Calculated properties

DFT (PBE) run on sodium lanthanum zirconium oxide NaLaZr2O6 (P4/mmm), constrained to the NaLaTi2O6 lattice finished: calculated smallest valence-to-conduction band gap at the same k-point = 3.310 eV
PBE0@PBE run on GeSiO4 (I4_1md), +1.5% uniaxial deformation along [001] finished: calculated smallest valence-to-conduction band gap at the same k-point = 5.582 eV
SevenNet-l3i5 (machine-learned potential) run on Ga2AlAsSb2 (P3m1), +1% isotropic strain within the (0001) plane (remark: without LO-TO splitting) finished: ω_max(Γ) = 311 cm-1
PBE+D3(BJ) run on Cu2O (Pn-3m), -0.75% uniaxial strain along [001] (remark: without LO-TO splitting) finished: ω_max(Γ) = 646 cm-1; vs experiment: unstrained Cu2O (Pn-3m): highest zone-centre phonon = 79 meV, or 637 cm⁻¹ (Γ4- (Γ15-) mode)
DFT (LDA) run on Si2GeSn (Pmm2), +3% isotropic strain within the (001) plane finished: d_max from Si to its first coordination shell = 2.567 Å, strain perpendicular to the (001) plane = -2.685 %
GW (G₀W₀@PBE) run on cesium sodium fluoride CsNaF2 (R-3m), +1.5% isotropic strain within the (0001) plane finished: calculated smallest valence-to-conduction band gap at the same k-point = 8.527 eV
r²SCAN+D3(BJ) run on Al2SeS (P3m1), +3% isotropic strain within the (0001) plane (remark: doubtful) finished: elastic strain energy = 16.65 meV atom⁻¹
GLLB-SC run on Ta3VO10 (Pm), +1.6% biaxial strain in the (001) plane (remark: doubtful) finished: me* = 3.26 mₑ
DFT (LDA) run on HfGeSiS6 (P2) (remark: doubtful: it relaxed to a cell whose proportions differ from the given one's by over 8%) finished: atomic volume = 29.6 Å3/atom
GFN1-xTB (tight binding) run on GaAs (I4mm), at 1.5 GPa finished: Hill-averaged shear modulus GH = 25.74 GPa, VRH-averaged elastic modulus E = 67.64 GPa; vs experiment: GaAs (F-43m) at ambient pressure: shear modulus = 47 GPa (polycrystal, 298 K), Young's modulus = 119 GPa (single crystal)
DFT (PBEsol) run on Ti-Ta-Co compound TiTa3Co8 (P3m1), -0.75% uniaxial deformation along [0001] finished: atomic volume = 12.0 Å3/atom
DFT (PBEsol) run on HMnO2 (I4/m) finished: density of electronic states g(E) within roughly 0.4 eV on either side of the Fermi level = 0.214 states/eV per atom, largest single-site spin moment (m_max) = 3.677 Bohr magnetons, energy relative to the P21/c phase = 89.21 meV atom⁻¹